{"compound": "barium beryllium silicide (BaBeSi)", "space_group": "P6_3/mmc, no. 194", "system": "(10-12) surface plane", "method": "PBE", "surface energy per unit area [J m-2]": 0.6}
{"compound": "intermetallic Sc2Rh3Pb", "space_group": "P4/mmm, no. 123", "system": "(001) surface plane, alt. termination", "method": "r²SCAN+rVV10", "surface energy per unit area [J m-2]": 1.3}
{"compound": "Sc2ZrAl", "space_group": "I4/mmm", "system": "(100) surface", "method": "PBE", "surface energy per unit area [J m-2]": 1.4}
{"compound": "intermetallic AuBe2", "space_group": "Fd-3m, no. 227", "system": "(111) surface plane", "method": "PBE", "surface energy per unit area [J m-2]": 1.5}
{"compound": "Zn2NI", "space_group": "Pnma", "system": "(101) surface", "method": "r²SCAN+rVV10", "surface energy per unit area [J m-2]": 0.8}
{"compound": "CsTa2CP2", "space_group": "P4/mmm", "system": "(001) surface, another cut", "method": "PBE", "surface energy per unit area [J m-2]": 0.4}
{"compound": "intermetallic BaCuAu", "space_group": "P-6m2, no. 187", "system": "(0001) surface plane", "method": "PBE", "surface energy per unit area [J m-2]": 0.7}
{"compound": "lanthanum rhodium boride (LaRh3B2)", "space_group": "P6/mmm, no. 191", "system": "(11-21) surface plane", "method": "r²SCAN+rVV10", "surface energy per unit area [J m-2]": 1.9}
{"compound": "cesium platinum antimonide (CsPt2Sb2)", "space_group": "I4/mmm, no. 139", "system": "(103) surface plane", "method": "r²SCAN+rVV10", "remark": "perhaps lowered by a distortion", "surface energy per unit area [J m-2]": 0.5}
{"compound": "intermetallic LaPt2Sn2", "space_group": "P4/nmm, no. 129", "system": "(102) surface plane", "method": "r²SCAN", "surface energy per unit area [J m-2]": 1.1}
{"compound": "calcium aluminum silicide (CaAlSi)", "space_group": "P6_3/mmc, no. 194", "system": "(20-23) surface plane", "method": "r²SCAN", "surface energy per unit area [J m-2]": 0.9}
{"compound": "lanthanum silicide (La5Si3)", "space_group": "I4/mcm, no. 140", "system": "(112) surface plane", "method": "PBE", "surface energy per unit area [J m-2]": 0.9}
{"compound": "double perovskite Ba2NbO6Y", "system": "(311) surface plane", "method": "r²SCAN", "surface energy per unit area [J m-2]": 1.3}
{"compound": "CaI3LaTe", "space_group": "P2_1/m, no. 11", "system": "(102) surface plane", "method": "r²SCAN+rVV10", "remark": "perhaps lowered by a distortion", "surface energy per unit area [J m-2]": 0.2}
{"compound": "calcium gold antimonide (CaAuSb)", "space_group": "P6_3/mmc, no. 194", "system": "(10-13) surface plane", "method": "PBE", "surface energy per unit area [J m-2]": 0.5}
{"compound": "intermetallic Pt2BeZn", "space_group": "Fm-3m, no. 225", "system": "(331) surface plane", "method": "PBE", "surface energy per unit area [J m-2]": 1.3}
{"compound": "RbPa2As3", "space_group": "P-3m1", "system": "(0001) surface, another cut", "method": "PBE", "surface energy per unit area [J m-2]": 0.6}
{"compound": "tetragonal MoSi2", "system": "(101) surface plane", "method": "PBE", "surface energy per unit area [J m-2]": 2.2}
{"compound": "CeRu2OsB2", "space_group": "Cmmm", "system": "(111) surface", "method": "r²SCAN+rVV10", "surface energy per unit area [J m-2]": 2.7}
{"compound": "MgPt2Sb", "space_group": "Fm-3m", "system": "(111) surface", "method": "r²SCAN", "surface energy per unit area [J m-2]": 0.6}
{"compound": "NOPa", "space_group": "P4/nmm, no. 129", "system": "(101) surface plane", "method": "r²SCAN", "remark": "perhaps lowered by a distortion", "surface energy per unit area [J m-2]": 0.9}
{"compound": "AlO4Sb", "space_group": "I4_1md, no. 109", "system": "(110) surface plane", "method": "r²SCAN+rVV10", "surface energy per unit area [J m-2]": 1.7}
{"compound": "Tl2ZrB6O12", "space_group": "R-3", "system": "(0001) surface", "method": "r²SCAN+rVV10", "surface energy per unit area [J m-2]": 0.3}
{"compound": "strontium platinum germanide (SrPt2Ge2)", "space_group": "I4/mmm, no. 139", "system": "(100) surface plane", "method": "PBE", "surface energy per unit area [J m-2]": 0.7}
{"compound": "thorium arsenide (ThAs2)", "space_group": "Pnma, no. 62", "system": "(101) surface plane", "method": "r²SCAN+rVV10", "surface energy per unit area [J m-2]": 1.3}
{"compound": "AsGe2KPt", "space_group": "I4mm, no. 107", "system": "(103) surface plane", "method": "r²SCAN+rVV10", "surface energy per unit area [J m-2]": 0.7}
{"compound": "Pb2CdI6", "space_group": "P-31m", "system": "(2-1-12) surface", "method": "r²SCAN+rVV10", "surface energy per unit area [J m-2]": 0.2}
{"compound": "intermetallic BaPdSn3", "space_group": "I4mm, no. 107", "system": "(001) surface plane", "method": "r²SCAN+rVV10", "surface energy per unit area [J m-2]": 0.9}
{"compound": "nickel sulfide (NiS)", "space_group": "F-43m, no. 216", "system": "(111) surface plane, ISPIN = 1", "method": "PBE", "surface energy per unit area [J m-2]": 0.3}
{"compound": "titanium gallium nitride (Ti2GaN)", "space_group": "P6_3/mmc, no. 194", "system": "(10-11) surface plane", "method": "r²SCAN", "surface energy per unit area [J m-2]": 2.0}
{"compound": "intermetallic LiIr", "space_group": "P-6m2, no. 187", "system": "(0001) surface plane, alt. termination", "method": "PBE", "surface energy per unit area [J m-2]": 1.7}
{"compound": "intermetallic CaPtZn", "space_group": "Pnma, no. 62", "system": "(210) surface plane", "method": "r²SCAN", "surface energy per unit area [J m-2]": 0.9}